{"compound": "Rb5SbO5", "space_group": "C2", "method": "DFT (r2SCAN)", "distance to the convex hull [meV/atom]": 56, "cohesive energy of the solid [eV atom⁻¹]": 3.36, "density [g/cm3]": 4.42, "E_form (SOC) [eV atom⁻¹]": -1.497}
{"compound": "V3Ga", "space_group": "Cmcm", "method": "DFT (r2SCAN)", "Vzz at the Ga nucleus [×10²¹ V/m²]": 1.19, "Ga-site field-gradient asymmetry parameter": 0.26, "unsigned quadrupole coupling constant (QCC) of Ga [MHz]": 4.93, "highest pure quadrupole resonance frequency of gallium [MHz]": 2.49}
{"compound": "MgCu2Si2", "space_group": "I4/mmm", "method": "DFT (r2SCAN)", "ρλ product along the least favorable axis [×10⁻¹⁶ Ω m²]": 11.5}
{"compound": "La2ScAg3Sn4", "space_group": "P-4m2, #115", "method": "DFT (r2SCAN)", "shortest Ag–Sn bond length [Å]": 2.67, "shortest Sc–Sn bond length [Å]": 2.88, "shortest La–Ag bond length [Å]": 3.49}
{"compound": "Ni2Rh", "space_group": "Cmcm, #63", "method": "DFT (r2SCAN)", "shear elastic modulus [GPa]": 107, "Young's modulus of elasticity [GPa]": 276, "transverse contraction ratio": 0.30, "density [g/cm3]": 10.3, "bulk modulus −V(∂P/∂V) [GPa]": 228, "universal anisotropy index (5G_V/GR + KV/KR − 6)": 0.72}
{"compound": "K7Ta(SO4)6", "space_group": "R-3, #148", "method": "DFT (r2SCAN)", "cohesion energy calculated with SO coupling [eV atom⁻¹]": 4.60}
{"compound": "Sr3Ir2As4", "space_group": "C2/m, #12", "method": "DFT (r2SCAN)", "ρλ product along the least favorable axis [×10⁻¹⁶ Ω m²]": 92.5}
{"compound": "C15H19ClO3", "space_group": "P-1, #2", "method": "r²SCAN+rVV10", "second-order elastic constant C44 [GPa]": 5.4, "second-order elastic constant C55 [GPa]": 4.2, "second-order elastic constant C66 [GPa]": 6.3, "second-order elastic constant C14 [GPa]": -0.4, "second-order elastic constant C15 [GPa]": -0.1, "second-order elastic constant C16 [GPa]": 0.5}
{"compound": "V6FeRu", "space_group": "Cmmm", "method": "DFT (r2SCAN)", "net spin moment [μB per atom]": 0.04}
{"compound": "Cs2BaNpF8", "space_group": "I-4m2, #119", "method": "r²SCAN+U", "number of 5f electrons per neptunium atom in filled states": 3.6, "occupied Np 5f band center relative to the valence band maximum [eV]": -0.60, "number of 2p electrons per fluorine atom in filled states": 5.6, "occupied F 2p band center relative to the valence band maximum [eV]": -2.88}
{"compound": "TiTaMo2", "space_group": "Fm-3m, #225", "method": "DFT (r2SCAN)", "CIE L*": 76, "a* (CIELAB colour)": 1, "CIELAB b*": -1, "CIELAB chroma C*": 2}
{"compound": "C26H28CoN2O10", "space_group": "P-1", "method": "r²SCAN+rVV10", "Vzz at the N nucleus [×10²¹ V/m²]": -7.37, "N-site field-gradient asymmetry parameter": 0.19, "unsigned quadrupole coupling constant (QCC) of N [MHz]": 3.64, "highest pure quadrupole resonance frequency of nitrogen [MHz]": 2.91, "Vzz at the Co nucleus [×10²¹ V/m²]": -28.6, "Co-site field-gradient asymmetry parameter": 0.03}
{"compound": "Mg8ZnAl2", "space_group": "Immm", "method": "DFT (r2SCAN)", "spectral extent of optical hyperbolicity [eV]": 0.00, "average interband ε₂ between 800 and 2500 nm": 57}
{"compound": "BaCa3Br8", "space_group": "R-3m, #166", "method": "r²SCAN+rVV10", "⟨V_Bader⟩(Ba) [Å3]": 27.6, "⟨V_Bader⟩(Ca) [Å3]": 14.1, "⟨V_Bader⟩(Br) [Å3]": 41.7}
{"compound": "Y4Co4Al", "space_group": "C2/m, #12", "method": "DFT (r2SCAN)", "Vzz at the Al nucleus [×10²¹ V/m²]": 2.55, "Al-site field-gradient asymmetry parameter": 0.80, "unsigned quadrupole coupling constant (QCC) of Al [MHz]": 9.05, "highest pure quadrupole resonance frequency of aluminum [MHz]": 2.47}
{"compound": "DyTm5N6", "space_group": "C2/m", "method": "r²SCAN shifted to the HSE06 gap", "RI (long-wavelength limit)": 2.94, "optical permittivity ε_opt": 8.63, "index of refraction at 589 nm": 3.04, "Δn(λ → ∞)": 0.001, "refractive-index anisotropy at 589 nm": 0.015, "absorption threshold for vertical transitions at α = 1 μm⁻¹ [eV]": 1.50}
{"compound": "K2NaPu3O12", "space_group": "R-3m", "method": "DFT (r2SCAN)", "mh (∥ ab) [m_0]": 4.6, "m*h,∥c [m_0]": 2.8}
{"compound": "AuNpCl6", "space_group": "P-1, #2", "method": "r²SCAN+rVV10", "energy separation to the next valence band of the same spin [eV]": 0.01}
{"compound": "PtZnGe", "space_group": "F-43m, #216", "method": "DFT (r2SCAN)", "second-order elastic constant C11 [GPa]": 146, "second-order elastic constant C12 [GPa]": 126, "second-order elastic constant C44 [GPa]": 22.2}
{"compound": "TlCu2IBr2", "space_group": "P21/m, #11", "method": "r²SCAN+rVV10", "E_form [eV atom⁻¹]": -0.50}
{"compound": "TlRhCl6", "space_group": "C2, #5", "method": "r²SCAN+rVV10", "electron effective mass at 17° from the normal to the ab plane [m_0]": 1.3, "effective mass of electrons at an angle of 17° to the crystallographic a axis [m_0]": 1.9, "me* along b [m_0]": 4.1}
{"compound": "ScNiIrAl", "space_group": "F-43m, #216", "method": "DFT (r2SCAN)", "ε1 at 633 nm": -1.7, "optical dielectric constant (imaginary part, 633 nm)": 9.4}
{"compound": "AgMgInF6", "space_group": "P42nm, #102", "method": "DFT (r2SCAN)", "⟨V_Bader⟩(Ag) [Å3]": 19.1, "⟨V_Bader⟩(Mg) [Å3]": 4.6, "⟨V_Bader⟩(In) [Å3]": 11.4, "⟨V_Bader⟩(F) [Å3]": 14.9}
{"compound": "Cu2HgGeTe3S", "space_group": "Cm, #8", "method": "HSE06 + SOC", "minimum electron effective mass m*e,min over all directions [m_0]": 0.15, "conduction-band effective mass along the heaviest axis [m_0]": 0.22, "electron density-of-states effective mass [m_0]": 0.17, "effective density of states in the conduction band at room temperature [cm^-3]": 1.7e+18, "hole eff. mass [m_0]": 0.32, "mh* in the lightest direction [m_0]": 0.16}